At the rev-vdW-DF2 level, a sheet of Ta2PdS6 (space group C2/m) (2 layers) shows a mean density of states in a window of roughly ±0.2 eV centred on EF of 0.152 states/eV per atom.
At the HSE06@PBE level, a freestanding sheet of HfSSe (space group P3m1, trigonal) (layer count 3) shows a computed band gap Eg of 1.40 eV.
According to PBE+D3(BJ), PdTa2S3Se3 (space group Cm) has an a-axis length of 11.93 Å, a cell length b of 3.290 Å, a length of lattice vector c of 10.17 Å, a theoretical density of 7.389 g/cm³, a mean nearest-neighbour distance of 2.455 Å and a conventional unit cell angle β of 115.5 degrees.
At the PET-OMat-S (machine-learned potential) level, ordered HfZr1.5Ti0.5CN2 (space group Amm2, orthorhombic) shows a K0 of 238 GPa.
According to GGA-PBEsol, CrTi3ZrN5 (space group I4mm, tetragonal) has an average volume per atom of 9.8 Å³ per atom.
According to MACE-MPA-0 (machine-learned potential), wurtz-stannite Li2CdGeO4 has a polycrystalline shear modulus in the Voigt-Reuss-Hill approximation of 36.82 GPa and an E_Hill of 95.68 GPa.
According to HSEsol, WSe3 (space group P4/ncc) has a computed band gap Eg of 0.64 eV.
According to GGA-PBE, Zr2HfSiO8 (space group Cmmm, orthorhombic) has a computed largest gap near EF of 2.530 eV and a computed occupied-unoccupied gap of 2.530 eV.
According to r²SCAN, Ga on the Pb site in PbSi5 (space group P3m1, trigonal) (on 1 of 4 sublattice sites) (remark: doubtful) has a substitutional energy of -1.33 eV.
According to MACE-MPA-0+D3(BJ) (machine-learned potential), ordered Li2Sr0.5Ca0.5Nb2O7 (space group Amm2, orthorhombic) (remark: doubtful: the cell and its end members may not have kept one structure) has a Li2SrNb2O7–Li2CaNb2O7 mixing energy (Cmcm endmembers as reference) of 2.472 meV per atom.
According to RPBE, N on the O site (site 3 of 4) in LiTi2O4 (space group Imm2, orthorhombic) (on 1 of 20 sublattice sites) (remark: doubtful: the average over energy may be far from the value at the Fermi level itself, and can even change the other way) has a mean density of states in a window of roughly ±0.4 eV centred on EF of 0.231 states/eV per atom.
According to GGA-PBEsol, Lu4S5O (space group C2, monoclinic) has a polycrystalline P-wave velocity of 4.282 km s⁻¹, a S-wave velocity of the polycrystalline material of 2.108 km s⁻¹ and a Debye temperature ΘD from the average sound velocity of 255.2 K.
At the GGA-PBEsol level, wurtzite zinc oxide (space group P63mc, hexagonal) shows a heat of formation of -1.49 eV/atom. In the lab, ZnO (P63mc) shows a formation enthalpy of -83.2 kcal/mol (wurtzite).
At the GGA-PBE level, WRh3 (space group P63/mmc, hexagonal) shows a mean density of states in a window of roughly ±0.2 eV centred on EF of 0.787 states/eV per atom.
According to HSE, the (11-20) face of InGaAlAs3 (space group P3m1, trigonal) (4.2 Å thick) has an ionization potential (IP) of 5.76 eV.
According to PBEsol+U, Pb2ZrTiO6 (space group P4mm) has a computed band gap Eg of 2.42 eV.